IrO2 (space group P42/mnm), Zr migration by the vacancy mechanism, on Ir's site, paired with a vacancy of Ir
functional: RPBE on r²SCAN geometries
remark: the same calculation in r2SCAN missed its lab check; a structure wasn't relaxed in its final electronic state
diffusion activation energy at constant vacancy concentration: 4.05 eV